Simulation summary

formula  space group  case  method  remark  result
zirconium copper sulfide Zr$_{2}$CuS$_{4}$  I4$_{1}$/amd  substitutional Zn on the Cu site (Zn$_{\mathrm{Cu}}$), sublattice concentration 1/4  HSE06  -  N(E) within ~0.4 eV of E$_{F}$ 0.308 states/eV per atom
CdHg$_{4}$SSe$_{4}$  Imm2  -  HSE06  -  computed band gap 0.2 eV
YHfCo4  F-43m  neutral Co vacancy, 24-atom cell, from the pure elements  r2SCAN  -  defect formation enthalpy ΔH$_{f}$ 2.1 eV
In$_{8}$PAs$_{6}$Sb  Cm  neutral In-site vacancy (V$_{\mathrm{In}}$) (site 3 of 8), supercell of 32 atoms  r2SCAN  -  mean outward NN displacement Δr around the defect -0.188 Å; displacement d$_{max}$ of the most displaced host atom 0.232 Å
Sb2Te3  -  S substituting for Te (3-fold site) in a sheet, 1 in 36  HISS  doubtful  IP 5.5 eV
MoSi7C8  P3m1  Ge substituting for Si (site 3 of 7), 4.76% Ge  GFN1-xTB (tight binding)  doubtful: the cells may differ in a second way, such as a distortion that only some of them made, so their differences needn't come from the stated change  N(E) within ~0.4 eV of E$_{F}$ 0.193 states/eV per atom
intermetallic IrCo$_{4}$Al$_{5}$  P4/mmm  (110) surface plane, 8.1 Å thick film  HSE12s  doubtful  N(E) within ~0.2 eV of E$_{F}$ 0.293 states/eV per atom
TaMo  C2/m  (100) surface, 11.9 Å film  HISS  -  computed band gap 0.0 eV
intermetallic LaAg$_{4}$Zn$_{8}$  C2/m  neutral Zn self-interstitial (Zn$_{\mathrm{i}}$), supercell of 26 atoms  vdW-DF  -  N(E) within ~0.4 eV of E$_{F}$ 0.359 states/eV per atom
HfZrAsP  P$\bar{6}$m2  neutral Hf antisite on the Zr site (Hf$_{\mathrm{Zr}}$), relative to the pure elements, supercell of 32 atoms  SevenNet-l3i5 (machine-learned potential)  -  defect formation enthalpy ΔH$_{f}$ 0.2 eV
CaY3  P63/mmc  (10-11) surface, 8.5 Å film  LDA  -  workfunction 2.2 eV
Pt3Al  Pm-3m  Si substituting for Al, 1 in 8  r2SCAN+SOC  doubtful: it includes the strain energy of another functional's geometry  energy of substitution 1.4 eV